At the r2SCAN+U level, Fe8O9 (P-1) shows a net moment of 0.00 μB/atom.

At the r²SCAN level, BeZr6I12 (R-3) shows a net moment of 0.00 μB/atom.

At the r2SCAN+rVV10 level, β-LiAsSe2 shows a net moment of 0.00 μB/atom.

At the rev-vdW-DF2 level, Hf2Se (P-3m1) shows a net moment of 0.00 μB/atom.

At the r²SCAN level, Sc2NS (P6_3/mmc) shows a net moment of 0.00 μB/atom.

According to HSE06+D3, SrBi2O4 (C2/c) has a net moment of 0.00 μB/atom.

At the r²SCAN level, Ba3Al3N5 (P2_13) shows a net moment of 0.00 μB/atom.

According to r²SCAN, Ti4Rh3 (R-3) has a net moment of 0.00 μB/atom.

According to r²SCAN, ordered CaYTe0.5Se1.5 (I4/mmm) has a net moment of 0.00 μB/atom.

At the r²SCAN level, stannite Ag2CdGeSe4 (I-42m) shows a net moment of 0.00 μB/atom.

At the r²SCAN level, ScAsTe (Pnma) shows a net moment of 0.00 μB/atom.

According to r2SCAN+rVV10, TiTaO4 (Cmmm) has a net moment of 0.15 μB/atom.